Computed values

According to DFT-HSE06, HfZr2TiO8 in C222 (+3% biaxial strain in the (010) plane, other dimensions held) has a calculated VBM–CBM gap of 4.25 eV.
At the B1WC level, SnSeO in P3₁ (+1% biaxial strain in the (0001) plane, other dimensions held) shows a calculated VBM–CBM gap of 2.01 eV.